r²SCAN gives MnFe5PtNi (Amm2) a DOS within ~0.4 eV of E_F of 0.604 states/eV per atom, a spin polarisation near the Fermi level of -54.16 % and a max. atomic spin moment m_s of 3.670 μB. SCAN predicts that a neutral platinum-site vacancy (V_Pt) (12-fold site) in Pt5AlSi (P4/mmm) (periodic cell with 28 atoms) has a DOS within ~0.4 eV of E_F of 0.377 states/eV per atom. PBEsol gives a neutral Rb-on-K antisite in Rb2KNiF6 (Fm-3m) (40-atom cell) a DOS within ~0.4 eV of E_F of 0.268 states/eV per atom, a spin polarisation near the Fermi level of 91.67 %, a total spin moment m_s of the cell of 4 μB and a max. atomic spin moment m_s of 0.901 μB. PBEsol gives Zn substituting for Co in ScNbCo4 (F-43m) (1 in 16) a DOS within ~0.4 eV of E_F of 1.263 states/eV per atom. r²SCAN gives a neutral tellurium-site vacancy (V_Te) (site 1 of 2) in La6GeP2Te3 (P-1) (periodic cell with 36 atoms) a DOS within ~0.4 eV of E_F of 0.457 states/eV per atom. HSE06 predicts that ordered ZrRhIn0.25Ga0.75 (Imm2) has a DOS within ~0.4 eV of E_F of 0.502 states/eV per atom. r2SCAN+SOC predicts that VZn2CdGa3 (C2/m) has a DOS within ~0.4 eV of E_F of 0.305 states/eV per atom. HSE06 gives a substitutional silicon impurity at the antimony site (Si_Sb) in Y8Sb3Te4S (R-3m) (site fraction 1/6) a DOS within ~0.4 eV of E_F of 0.353 states/eV per atom. r²SCAN predicts that Cd substituting for V in D022 VPt3 (I4/mmm) (1 in 8) (remark: doubtful) has a DOS within ~0.4 eV of E_F of 0.880 states/eV per atom, a spin polarisation near the Fermi level of 23.62 %, a total spin moment m_s of the cell of 5.758 μB and a max. atomic spin moment m_s of 1.449 μB. r2SCAN+rVV10 gives a substitutional zinc impurity at the indium site (Zn_In) (next to 2 In and 10 Ir) in Ir5In3 (Cmmm) (x_Zn = 16.7%) a DOS within ~0.4 eV of E_F of 0.870 states/eV per atom. EV93 predicts that Zr5Sn4 (P63/mcm) has a DOS within ~0.4 eV of E_F of 0.602 states/eV per atom. HSE06 predicts that a substitutional magnesium impurity at the zinc site (Mg_Zn) in Sr3ZnN (R-3m) (site fraction 1/7) has a DOS within ~0.4 eV of E_F of 0.575 states/eV per atom. HISS predicts that neutral antisite platinum on the gallium sublattice (Pt_Ga) (10-fold site) in BaPt2CuGa4 (R-3m) (periodic cell with 32 atoms) has a DOS within ~0.4 eV of E_F of 0.312 states/eV per atom. r²SCAN predicts that Y8CoAu2 (C2/m) has a DOS within ~0.4 eV of E_F of 0.825 states/eV per atom. AM05 predicts that a substitutional gold impurity at the nickel site (Au_Ni) (site 2 of 3) in Mn2Fe3Pt2Ni3 (P4mm) (x_Au = 16.7%) (remark: not the ground state) has a DOS within ~0.4 eV of E_F of 0.989 states/eV per atom, a spin polarisation near the Fermi level of -43.77 %, a total spin moment m_s of the cell of 36.45 μB and a max. atomic spin moment m_s of 3.608 μB. PBEsol predicts that a neutral carbon-site vacancy (V_C) in tantalum carbide (TaC) (I4/mmm) (32-atom simulation cell, -1.6% equibiaxial strain parallel to (001)) has a DOS within ~0.4 eV of E_F of 0.312 states/eV per atom. PBEsol gives Pt3Cu7 (P-1) a DOS within ~0.4 eV of E_F of 0.497 states/eV per atom. r²SCAN predicts that SrLa5Ag6 (Cmmm) has a DOS within ~0.4 eV of E_F of 0.880 states/eV per atom. HSE12s predicts that a neutral gold-site vacancy (V_Au) in PdAu2Sn2 (C2/c) (periodic cell with 30 atoms) has a DOS within ~0.4 eV of E_F of 0.320 states/eV per atom. v2-sregTM gives Ca2HfPt7P3 (I-4m2) a DOS within ~0.4 eV of E_F of 0.329 states/eV per atom. r²SCAN predicts that a neutral Mg interstitial in MgYZn4 (P6/mmm) (36-atom cell) has a DOS within ~0.4 eV of E_F of 0.433 states/eV per atom. HSE06 gives a neutral indium-site vacancy (V_In) in Ti2InN (R3m) (periodic cell with 28 atoms) a DOS within ~0.4 eV of E_F of 0.454 states/eV per atom. HSEsol predicts that a substitutional indium impurity at the silicon site (In_Si) in Rh2CuSi (P4/mmm) (site fraction 1/8) has a DOS within ~0.4 eV of E_F of 0.307 states/eV per atom. PBEsol predicts that neutral antisite aluminum on the molybdenum sublattice (Al_Mo) (next to 12 Al) in ordered W0.5Mo1.5CuAl5 (Cmmm) (periodic cell with 32 atoms) has a DOS within ~0.4 eV of E_F of 0.289 states/eV per atom.